- AlN (aluminium nitride) [P63mc, no. 186], wurtzite structure, in compression along [10-10], other stresses relaxed: PBEsol (remark: not checked against measurements) ideal compressive strength σc (first local maximum in true stress) 29.7 GPa, engineering compressive strain at the ideal compressive strength 13 %
- aqueous cleavage of the Si-O bond of Si(OSi(OH)3)2(OH)-OSi(OH)3 (a cluster model of SiO2) by HF with H3O⁺, 3 further explicit waters, etchant at 1 mol/L, its parts already together, associative path: PBE0-D3(BJ)/SMD//B3LYP-D4 (remark: this method missed its lab check; the change with temperature is unreliable) log10 of the per-bond transition state theory rate in s⁻¹ at 80 °C with 1 M preformed etchant complex 1.1
- freestanding (011)-oriented HfO2 thin film 8 cation layers thick, cut from the ferroelectric orthorhombic Pca2_1 phase, polar axis c, with 5 H2O taken up on each face per 37 Å² cell: r²SCAN on r²SCAN+rVV10 geometries (remark: the same calculation in r2SCAN+rVV10 missed its lab check; includes the effect of the field from its faces' net charge; rough, as the bare film leaves this phase) ΔE per adsorbed H2O with respect to the clean film (negative when adsorption is favored) -0.971 eV
- cyclo[C(CH2CH3)(O)CHCCHCHCH](ads) → CH3CH2C(O)CHCCHCHCH(ads) on Ru(0001): optB88-vdW//rev-vdW-DF2 (remark: not checked against measurements) surface reaction energy ΔE, each adsorbate in its own cell -0.56 eV
- α-AlF3(01-12) with one extra AlF3 formula unit, reaction Al(NMe2)* + F* + Ga(NMe2)3(g) → Al(NMe2)2* + GaF(NMe2)2(g) at the added Al atom (originally bonded to 5 F), 1.92 nm² cell: ωB97M-V//r²SCAN+rVV10 (remark: not checked against measurements) reaction energy ΔE for taking up the ligand 0.05 eV
- amorphous SiO2 of ordinary density, built by bond switching, reaction Si-O + HF → Si-F + H-O of one molecule with one Si-O bond, at one 1.62 Å bond picked as typical, with the attacked Si bonded to 4 O, and the leaving O to 2 Si at an angle of 157° to the bond: r²SCAN+rVV10 (remark: this method missed its lab check on reaction energies; the glass is a bond-switching model) product-state energy with the free molecule plus empty glass as the zero of energy (negative = more stable) 0.09 eV
- otherwise H-terminated 4H-SiC(0001) with bilayer steps, reaction H(g) + F* → HF(g) (abstraction by a radical) at a surface C atom at a step's edge, a neighbouring C bears H, 2.62 nm² cell: ωB97M-V//r²SCAN+rVV10 with a CCSD(T) cluster correction (remark: not checked against measurements) precursor-state adsorption energy before reaction (negative = bound) 0.02 eV, reaction energy ΔE, separated reactants → separated products -1.84 eV, reaction energy ΔE, separated reactants → adsorbed products (before desorption) -2.00 eV, energy required to desorb the gaseous product 0.16 eV
- CH2C* dissociation to CHC* + H* on I/Ir(111) with 3.9 I atoms/nm², 1.03 nm² cell: optB88-vdW//rev-vdW-DF2 (remark: not checked against measurements) surface reaction energy ΔE, each adsorbate in its own cell 0.93 eV
- ClF3/r-TiO2(110) (clean), coverage 0.87 per nm², reacted: split into F2Cl (on O) and F (on Ti), 1 Cl-F bond opened: HSE06-D3//r²SCAN+rVV10 (remark: not checked against measurements; depends on the slab's thickness; other products may be lower) reactive adsorption energy from the gas (negative if exothermic) -1.79 eV
- TiN(111) surface with 1 ML of NH at the lattice positions of the next N layer, HfCl4 adsorbed, 0.93 nm² cell: r²SCAN+rVV10 (remark: not checked against measurements) adsorption energy of the intact molecule, negative when bound -1.57 eV
- Rh(CH2CHCHCH2) adsorbed on Rh(211): rev-vdW-DF2 sum of net atomic Bader charges over the adsorbate -0.02 e, work-function difference between the surface with and without the adsorbate, one adsorbate per 1.07 nm² -0.58 eV, highest-frequency harmonic mode of the adsorbate 3092 cm⁻¹
- Mo [Im-3m], solute Al on the (110) surface, unreconstructed, with the step along [1-11], on the vicinal (5 4 -1) surface with terraces 11.5 Å wide, one Al per 8.1 Å of step, with Al as an adatom on the terrace: PBEsol perpendicular distance d⊥ above the bulk-terminated terrace 1.88 Å, minimum Al-Mo distance 2.55 Å